Computed values

When β-BiF3 is calculated with DFT (r2SCAN), the V_avg (vs. Li, lower cutoff 1.5 V) is 2.86 V, the specific capacity for lithium down to 1.5 V is 302 mAh/g and the volume change on Li uptake down to 1.5 V is 51 %.
When rhombohedral NaBiF6 (R-3, rhombohedral) is calculated with DFT (r2SCAN), the V_avg (vs. Li, lower cutoff 1.5 V) is 3.78 V, the specific capacity for lithium down to 1.5 V is 387 mAh/g and the volume change on Li uptake down to 1.5 V is 12 %.
We ran DFT (r2SCAN) on colquiriite-type LiCaFeF6 (metal: Li, role: cathode) and found that its V_avg (vs. Li, lower cutoff 1.5 V) is 2.82 V, its specific capacity for lithium down to 1.5 V is 371 mAh/g and its volume change on Li uptake down to 1.5 V is 4 %.